Simulation summary

ZrSnS₃ (space group Pnma); the study of doping limits (r²SCAN, against HSE06's band edges); n-type doping limit below the conduction-band bottom: -0.108 eV; p-type doping limit above the valence-band top: 0.21 eV
Zr₂FeNiSb₂ (space group R3m); the study of doping limits (r²SCAN, against HSE06's band edges); n-type doping limit below the conduction-band bottom: 0.088 eV; p-type doping limit above the valence-band top: 0.67 eV
AgZnGaTe₃ (space group Cm); the study of doping limits (r²SCAN+rVV10, against HSE06's band edges); n-type doping limit below the conduction-band bottom: 0.44 eV; p-type doping limit above the valence-band top: -0.18 eV; lower doping limit: -0.18 eV
Mg₂In₂Se₄S (space group P-3m1); the study of doping limits (r²SCAN+rVV10, against HSE06's band edges); n-type doping limit below the conduction-band bottom: -0.02 eV; p-type doping limit above the valence-band top: 0.84 eV; higher doping limit: 0.84 eV
CuBe₂GaTe₄ (space group I-42m); the study of doping limits (r²SCAN, against HSE06's band edges); n-type doping limit below the conduction-band bottom: 0.739 eV; p-type doping limit above the valence-band top: 0.01 eV
ordered AgGaTe₁.₅S₀.₅ (space group C2); the study of doping limits (r²SCAN+rVV10, against HSE06's band edges); n-type doping limit below the conduction-band bottom: 0.569 eV; p-type doping limit above the valence-band top: -0.15 eV
AgGe₁₂Si₁₆As₃ (space group P1); the study of doping limits (r²SCAN, against HSE06's band edges); n-type doping limit below the conduction-band bottom: 0.85 eV; p-type doping limit above the valence-band top: 0.34 eV
LuInO₃ (space group P6₃cm); the study of doping limits (r²SCAN, against HSE06's band edges); n-type doping limit below the conduction-band bottom: -1.04 eV; p-type doping limit above the valence-band top: 0.95 eV
6H-Ba₃ZnSb₂O₉; the study of doping limits (r²SCAN, against HSE06's band edges); n-type doping limit below the conduction-band bottom: 0.37 eV; p-type doping limit above the valence-band top: 1.43 eV
ordered Hg₀.₄Cd₀.₆Se₀.₂S₀.₈ (space group I-4m2); the study of doping limits (r²SCAN+rVV10, against HSE06's band edges); n-type doping limit below the conduction-band bottom: -0.47 eV; p-type doping limit above the valence-band top: 0.10 eV; higher doping limit: 0.10 eV
BaSnS₂ (space group P2₁/c); the study of doping limits (r²SCAN+rVV10, against HSE06's band edges); n-type doping limit below the conduction-band bottom: 0.45 eV
Ag₂MgSiSe₄ (space group I-42m); the study of doping limits (r²SCAN, against HSE06's band edges); n-type doping limit below the conduction-band bottom: 0.82 eV; p-type doping limit above the valence-band top: 0.11 eV
zinc-blende ZnSe (space group F-43m); the study of doping limits (r²SCAN, against HSE06's band edges); n-type doping limit below the conduction-band bottom: -0.15 eV; p-type doping limit above the valence-band top: -0.47 eV; higher doping limit: -0.15 eV
Cu₂CdGeTeSe₃ (space group Cm); the study of doping limits (r²SCAN+rVV10, against HSE06's band edges); n-type doping limit below the conduction-band bottom: 0.22 eV; p-type doping limit above the valence-band top: -0.02 eV; lower doping limit: -0.02 eV
Sr₃Sc₂O₅Se (space group P4/mmm); the study of doping limits (r²SCAN, against HSE06's band edges); n-type doping limit below the conduction-band bottom: 0.76 eV; p-type doping limit above the valence-band top: 0.15 eV
wurtsalt ZnZrN₂; the study of doping limits (r²SCAN, against HSE06's band edges); n-type doping limit below the conduction-band bottom: 1.01 eV; p-type doping limit above the valence-band top: 1.18 eV; higher doping limit: 1.18 eV